Simulation summary

Crystal; System; Functional; Remark; Result
benzaldehyde adsorbed on bare Cu2O(111); intact molecule, surface coverage 0.81 nm^-2; r²SCAN+rVV10; -; "sum of the net atomic Bader charges over the adsorbate -0.22 e; adsorption-induced vacuum level shift -0.69 eV"
atomic N adsorbed on amorphous Al2O3 with 7.2 F per nm²; areal density of adsorbates: 0.90 nm⁻²; r²SCAN+rVV10; "one small patch, and a learned potential made the glass; the surface is metastable, as it has a lower form; a bond of the surface opens"; "sum of the net atomic Bader charges over the adsorbate -0.87 e; adsorption-induced vacuum level shift 0.19 eV; absolute value of the Hirshfeld magnetic moment on the adsorbate 0.55 μ_B"
MoCl5 adsorbate on NH2/NH-terminated β-Si3N4(0001) (6.0 NH2 nm⁻², 6.0 NH nm⁻²); intact molecule, surface coverage 0.67 nm^-2; r²SCAN+rVV10; the gap nearly closes, so it's sensitive to the cell and method; "sum of the net atomic Bader charges over the adsorbate -0.40 e; adsorption-induced vacuum level shift 1.68 eV; absolute value of the Hirshfeld magnetic moment on the adsorbate 1.25 μ_B"
BBB surface species on an MoSi2(112) slab (tetragonal, Si-terminated); -; rev-vdW-DF2; -; "Bader net charge Q_ads -2.13 e; adsorption-induced work function shift Δφ for a surface area of 1.24 nm² per adsorbate 0.23 eV; highest harmonic wavenumber of the adsorbate 1051 1/cm"
CHCH(C)O adsorbed on Mo(111); -; rev-vdW-DF2; -; "Bader net charge Q_ads -2.29 e; adsorption-induced work function shift Δφ for a surface area of 1.2 nm² per adsorbate -0.08 eV; highest harmonic wavenumber of the adsorbate 2939 1/cm"
atomic Cl adsorbed on hydroxylated MgO(111), with 13.1 bridging OH per nm²; areal density of adsorbates: 1.09 nm⁻²; r²SCAN+rVV10; the gap nearly closes, so it's sensitive to the cell and method; "sum of the net atomic Bader charges over the adsorbate -0.68 e; adsorption-induced vacuum level shift 2.73 eV; absolute value of the Hirshfeld magnetic moment on the adsorbate 0.18 μ_B"
atomic Si adsorbed on Si-terminated MnP-type RhSi(011) (axes b < a < c); -; rev-vdW-DF2; -; "Bader net charge Q_ads 0.33 e; adsorption-induced work function shift Δφ for a surface area of 1.58 nm² per adsorbate -0.03 eV; highest harmonic wavenumber of the adsorbate 279 1/cm"
Cr(CO)6 adsorbed on bare W(110); coverage 0.88 per nm², intact; r²SCAN+rVV10; at best metastable, as a reacted form is lower in r2SCAN+rVV10; "sum of the net atomic Bader charges over the adsorbate -3.45 e; adsorbate-induced work-function shift, Δφ 0.06 eV"
octafluorocyclobutane adsorbed on TiN(111), with a full layer of O in the places of the next N; intact molecule, surface coverage 1.08 nm^-2; r²SCAN+rVV10; an idealized termination; "sum of the net atomic Bader charges over the adsorbate -0.02 e; adsorbate-induced work-function shift, Δφ -0.03 eV"
MnCp2 adsorbed on bare Cu(111); coverage 1.14 per nm², intact; r²SCAN+rVV10; -; "sum of the net atomic Bader charges over the adsorbate 0.09 e; adsorbate-induced work-function shift, Δφ -1.27 eV; absolute value of the Hirshfeld magnetic moment on the adsorbate 1.12 μ_B"
atomic F adsorbed on Ru(0001) precovered with 3.9 CO per nm²; 1.02 nm² cell; rev-vdW-DF2; -; "Bader net charge Q_ads -0.63 e; ΔWF on adsorption 0.09 eV; highest harmonic wavenumber of the adsorbate 355 1/cm"
Ta(NMe2)5 adsorbed on hydroxylated monoclinic HfO2(-111), with 2.3 terminal OH, 2.3 bridging OH and 2.3 H2O per nm²; coverage 0.76 per nm², intact; r²SCAN+rVV10; -; "sum of the net atomic Bader charges over the adsorbate 0.07 e; adsorption-induced vacuum level shift -0.74 eV"